First-principles data

hydroxylated monoclinic HfO$_{2}$($\bar{1}$11) with 2.3×10¹⁴ cm⁻² terminal and 2.3×10¹⁴ cm⁻² bridging OH groups, reaction O-H* + (O)2Hf(NMe2)2* → (O)3Hf(NMe2)* + HNMe2 (later ligand exchange; following O-H* + Hf(NMe2)4 → O-Hf(NMe2)3* + HNMe2 and then O-H* + O-Hf(NMe2)3* → (O)2Hf(NMe2)2* + HNMe2; the grafted Hf is bonded to four O of the surface), lateral cell area of 1.31 nm² by r2SCAN+rVV10 (remark: this method missed its lab check on barriers; may be largely strain) => E$_{a}$ from the start of the path 0.74 eV, reverse activation energy from the adsorbed products 0.56 eV, max(E$_{j}$ − E$_{i}$) over all states i and later states j of the reaction path, including the desorbed state 1.98 eV